Formula; Symmetry; Theory; Bulk modulus B [GPa]
orthorhombic Cd₃SnAs₂Te₂; Pmc2₁; r²SCAN+rVV10; 34